First-principles data

Calculations on a shorted capacitor of polar (Pca21) Hf0.5Zr0.5O2 (001) on Ti-ended TiN(111) and under Ir(111) (8 cation planes thick, ordered alloy, rock-salt TiN and fcc Ir strained to fit the film, abrupt single-domain model, polarization counted from cubic fluorite, polarized toward the top interface) with TASK on r2SCAN+rVV10 geometries (remark: not checked against measurements; the top electrode is strained by up to 6.9%) yield a through-thickness electric field in the film (positive along P, negative against it) of 11.2 MV/cm.
Calculations on a shorted capacitor of monoclinic (P21/c) ZrO2 (001) between Ni(001) electrodes (8-cation-layer film on the polar-phase lattice, 2-fold axis a parallel to the polar phase's long axis, fcc Ni coherently strained to the film, sharp interfaces, monodomain) with LDA on r2SCAN+rVV10 geometries (remark: the same calculation in HSE06 missed its lab check) yield a conduction band offset from the electrode Fermi level, mean of both interfaces of 0.93 eV and a (Φp,top + Φp,bottom)/2 of 2.69 eV.
Calculations on the aqueous conversion of [GaI2(H2O)4]⁺ (octahedral, singlet) to [GaI2(H2O)2]⁺ (tetrahedral, singlet) (equation balanced using liquid H2O) with LC-ωPBE-D3(BJ)/SMD//B3LYP-D4 with no outer waters (remark: not checked against measurements) yield a ΔG⦵ at 25 °C of -3.0 kJ mol⁻¹.
With r2SCAN-D4/SMD//B3LYP-D4, we obtain for Si-O bond cleavage in Si(C6H5)(OH)2-OSiH3 by HF2⁻ in water (cluster model of a low-k film or silane monolayer) (3 additional explicit H₂O, etchant at 1 mol L⁻¹, associative reaction path) (remark: this method missed its lab check) an activation free energy at 25 °C (largest rise from the reactants or any earlier minimum) of 39.8 kJ mol⁻¹ and a log10 of the Eyring rate constant per bond (s⁻¹) at 25 °C and 1 M etchant of 5.8.
With LAK ΔSCF on r2SCAN geometries, we obtain for a Zn atom (with a share of the trapped electrons; neighbours O at 1.99, 2.03 and 2.07 Å; nearest metal Ga at 2.49 Å; 1.48 Å from the defect) at an O vacancy with one H 3.6 Å away (charge -1; as H on metal; the missing O was bonded to 3 In and 1 Ga; the metals nearest to the vacant site are Zn at 1.5 Å, Ga at 1.6 Å, In at 2.5 Å, Zn at 2.8 Å and Zn at 3.5 Å) in amorphous In-Ga-Zn oxide (In:Ga:Zn = 3:1:2) (remark: not checked against measurements; a learned potential made the glass; it may ionize in a larger cell; metals trap two of the electrons, and in HSE06 such forms are almost never as stable as charge +1; without the cell's charged background, about 0.2 eV higher per unit of positive charge) a Zn 2p core-level binding energy shift relative to the Zn average in the defect-free film of -0.13 eV.
Calculations on a Sb atom (in ClSb; bonded to Cl, and to 2 O of the surface) of the adsorbed product of the step O-H* + O-SbCl2* → (O)2SbCl* + HCl (earlier: SbCl3 binds at O-H and loses Cl as HCl) on amorphous SiO2 with a surface OH density of 4.1 nm⁻² (adsorbate coverage of 0.69 per nm²) with PBEsol ΔSCF on r2SCAN+rVV10 geometries (remark: its lab check passed, but had no case like this; one small patch, and a learned potential made the glass; the surface is metastable, as it has a lower form; its calibration, in a metal, may not carry over; the product may have lower forms; less sure, as electrons probably drifted into a level that the hole pulls down) yield an EB(Sb 3d5/2) (adsorbate-free surface E_vac = 0, calibrated to one experimental line) of 536.86 eV.
With r2SCAN+rVV10, we obtain for the reaction Si-O + NH3 → Si-NH2 + H-O of one molecule with one Si-O bond in amorphous SiO_x (x = 1.5) in a supercell of composition Si44O66 (at one 1.62 Å bond picked as typical, with the attacked Si bonded to 3 O and 1 Si, and the leaving O to 2 Si at an angle of 150° to the bond, at the transition state) (remark: the glass is a bond-switching model) a magnitude of the imaginary frequency with all other glass atoms fixed of 257 cm^-1, an interatomic distance from the attacked Si center to the leaving-group O of 2.29 Å, a Si–N distance (attacked atom to the molecule's N) of 1.80 Å, a N(molecule)–H(transferred) distance of 1.48 Å and a separation between the departing oxygen and the hydrogen being transferred of 1.08 Å.
With PBEsol on HSE06 geometries, we obtain for Zr-site Ag (AgZr) in monoclinic zirconium dioxide (charge +2, spin 1/2, about C1 symmetry, nucleus: O with 4 Zr at 2.16 to 2.28 Å, 2.54 Å from the atom with the most spin) (remark: a lower, rearranged state exists) an isotropic part of the ¹⁷O hyperfine tensor of -4.97 MHz, an electron–nuclear dipolar coupling constant T for ¹⁷O (A∥ = A_iso + 2T) of -6.29 MHz, a ¹⁷O quadrupole coupling constant of -0.49 MHz and a net unpaired spin inside the atomic Voronoi polyhedron of 0.038 electrons.
Calculations on the gas-phase formation of VO(SiCl3)Cl2 and SiCl4 from VOCl3 and Si2Cl6 by silylation with PW6B95-D3(BJ)//ωB97X-D3(BJ) (remark: not checked against measurements) yield a H(TS) − H(separated reactants) at 298 K on the singlet (S = 0) surface of 193.5 kJ mol⁻¹.
Calculations on a surface W atom (bonded to 10 W, and to Cl of the adsorbate; level with the adsorbate-free surface's top heavy atom; one of 2 alike) beside the adsorbed product of the step TiCl4 → TiCl3* + Cl* on bare (110)-oriented tungsten surface (adsorbate coverage of 0.88 per nm²) with PBEsol ΔSCF on r2SCAN+rVV10 geometries (remark: its lab check passed, but had no case like this; the product may have lower forms) yield a W 4f7/2 binding energy (referenced to the Fermi level, calibrated to one measured line) of 31.25 eV and a ΔBE(W 4f7/2) vs. the substrate peak of -0.14 eV.
With G0W0@ωB97X-D3(BJ)//ωB97X-D3(BJ), we obtain for gaseous HfF(NMe2)2 (name: bis(dimethylamido)fluorohafnium) (remark: not checked against measurements) an EB of occupied level 19 (numbered from the HOMO, degenerate levels grouped) of 27.2 eV, an EB of occupied level 20 (numbered from the HOMO, degenerate levels grouped) of 34.1 eV and an EB of occupied level 21 (numbered from the HOMO, degenerate levels grouped) of 39.2 eV.
With harmonic transition-state theory on r2SCAN+rVV10//rev-vdW-DF2, we obtain for AlH(CH3)2(ad) → Al(CH3)2(ad) + H(ad) on Al/Ir-terminated IrAl(110) precovered with PF3 at 2.9 × 10¹⁴ cm⁻² (surface cell area 1.02 nm²) (remark: the same calculation in rev-vdW-DF2 missed its lab check on clean surfaces' barriers; no saddle, as the path falls straight to the products) a log10(reaction probability per collision from the gas) at 300 °C, site blocking by the layer ignored of 0.0.
Calculations on SnS-type Janus monolayer SiGeTe2 having Si–Te atoms on the top face and Ge–Te atoms on the bottom face (relaxed from a polar start) with r2SCAN+rVV10 (remark: not checked against measurements; another form is lower than the polar one) yield a lattice constant along the armchair (AC) axis of 4.389 Å, a unit-cell length along the zig-zag direction of 4.122 Å, a thickness between the outermost atomic planes of 2.89 Å, an off-centre shift of the cations in the armchair direction of 0.355 Å and an electric potential of the vacuum above relative to the vacuum below of -0.188 V.
Calculations on the gas-phase reaction Mo(CO)5(PF3) → Mo(CO)4(PF3) + CO with a collision-limit estimate on CCSD(T)//PBE0-D3(BJ) (remark: not checked against measurements) yield an upper-bound log10 k(p→∞) at 200 °C, with k in s⁻¹ of 0.4, an upper-bound log10 k(p→∞) at 300 °C, with k in s⁻¹ of 3.5 and an upper-bound log10 k(p→∞) at 400 °C, with k in s⁻¹ of 5.7.
Calculations on an O atom (bonded to 4 In; 3.58 Å from the defect) at an O vacancy (charge 0; the missing O was bonded to 3 In; nearest metals In at 1.7 Å, In at 1.8 Å, In at 2.1 Å, In at 3.5 Å and In at 3.8 Å) in amorphous In-Zn-O with In:Zn = 5:1 with LAK on r2SCAN geometries (remark: such values missed their lab check; a learned potential made the glass; it may ionize in a larger cell) yield a ¹⁷O quadrupolar coupling constant C_Q of -2.31 MHz.
With optB88-vdW//rev-vdW-DF2, we obtain for the reaction SiH2I2* → SiH2I* + I* on Co/Si-terminated CoSi(100) precovered with 1.9 (Cp) per nm² (1.56 nm² cell) (remark: the same calculation in rev-vdW-DF2 missed its lab check on clean surfaces' barriers; the barrier may be too high, as the path starts above the reactants' lowest state; the clean surface's cell may differ in width) a ΔETS relative to the clean surface (gas-phase reference for both) of 0.46 eV.
With HSE06 on r2SCAN geometries, we obtain for an O atom (bonded to 2 In and 2 Zn at 1.93 to 2.30 Å) (the higher in coupling of 2 such) in amorphous In-Zn-O with In:Zn = 1:2 (melt-quench model no. 4, without defects) (remark: such values missed their lab check; a learned potential made the glass) a ¹⁷O quadrupolar coupling constant C_Q of 3.52 MHz.
Calculations on the reaction Ti(N(CH3)2)4* → Ti(CH3NCH2)(N(CH3)2)3* + H* on Si-terminated C54-TiSi2(111) precovered with 7.7 CH3 per nm² (1.82 nm² cell) with r2SCAN+rVV10//rev-vdW-DF2 (remark: the same calculation in rev-vdW-DF2 missed its lab check on clean surfaces' barriers; the surface itself rearranges) yield an activation energy (Ea) relative to the adsorbed reactant state of 1.87 eV and a transition-state energy referenced to the vapor-phase reactant of 1.24 eV.
With r2SCAN+rVV10//rev-vdW-DF2, we obtain for the reaction CO* → C* + O* on Al/Ru-terminated RuAl(110) (remark: not checked against measurements; the slab's lower magnetic state isn't used) a reaction energy E_rxn, non-interacting separate adsorbates of -0.24 eV.
Calculations on a Zn atom (neighbours O at 1.98, 2.02, 2.05 and 2.36 Å; H at 1.72 Å; nearest metal Zn at 2.93 Å; 1.72 Å from the defect) at two interstitial H from a split H2 (charge 0; as one H on metal and a hydroxyl; the metals nearest to either H are Zn at 1.7 Å, Zn at 1.8 Å, Zn at 2.2 Å, In at 2.6 Å and In at 2.8 Å) in amorphous multicomponent oxide with In, Ga and Zn cations in a mole ratio of 2:1:3 with HSE06 ΔSCF on r2SCAN geometries (remark: not checked against measurements; a learned potential made the glass) yield a Zn 2p core-level binding energy shift relative to the Zn average in the defect-free film of 0.10 eV.
With B3LYP-D4/C-PCM, we obtain for the first intermediate in the cleavage of the Ga–O bond of the Ga2O3 cluster model GaCl2(H2O)-OGa(OH)2(H2O) by HF2⁻ in water (3 further explicit waters, etchant at 1 mol/L, a path on which the metal first binds the new group; at this point: with the bond whole and a new group other than water on the metal) a Ga–O(leaving group) distance of 2.022 Å, an internuclear separation R(Ga–F) of the new bond of 1.921 Å and a ∠(new ligand–central atom–leaving group) of 90 deg.
Calculations on interstitial Nb inside the layer in free-standing monolayer 2H-WS2 with r2SCAN+rVV10 (remark: the same atoms are lower as another defect; such values missed their lab check) yield a charge-state transition level (0/+) referenced to the VBM of 0.26 eV, a charge-state transition level (0/+) under the CBM of 1.72 eV, a defect level ε(+1/0) with respect to the vacuum level of -5.70 eV, a charge-state transition level (-/0) referenced to the VBM of 1.21 eV, a charge-state transition level (-/0) under the CBM of 0.76 eV and a defect level ε(0/-1) with respect to the vacuum level of -4.74 eV.
With TASK on r2SCAN geometries, we obtain for 3C-SiC (F-43m) containing 3.0×10²¹ cm⁻³ of substitutional Zn_C (6.25% of the C sublattice) (periodically doped with neutral impurities, r2SCAN cell parameters from before doping, excluding SOC) (remark: not checked against measurements; the valence band edge is ill-defined) a doping-induced valence-band-edge shift ΔEv for the lowest split component (majority spin) of -0.563 eV, a spectral weight w of the lowest-lying sublevel of the majority-spin valence-band edge of 64 %, a doping-induced shift of the second-lowest level of the split valence band edge (majority spin) of 1.751 eV and a spectral weight of the second-lowest majority-spin level derived from the valence-band edge of 30 %.
With HSE06, we obtain for interstitial Ta in 4H-SiC (P63mc) (4H polytype, charge +2, spin 1/2, about Cs symmetry, nucleus: Si with 4 C at 1.84 to 2.01 Å and 1 Ta at 2.51 Å, 2.51 Å from the atom with the most spin, mean of 2 alike) (remark: the isotropic part lacks core polarization) a ²⁹Si principal hyperfine coupling constant (smallest in magnitude) of 13.2 MHz, an intermediate-magnitude principal value of the ²⁹Si hyperfine tensor of 16.7 MHz and a largest-magnitude principal component of A(²⁹Si) of 18.1 MHz.